Ti5CuSb2 (I4/mcm): theory against experiment

Lattice constant a: experiment: 10.48 Å (powder, X-ray Rietveld refinement) | calculated: r2SCAN meta-GGA 10.4 Å
Lattice constant c: experiment: 5.242 Å (powder, X-ray Rietveld refinement) | calculated: r2SCAN meta-GGA 5.122 Å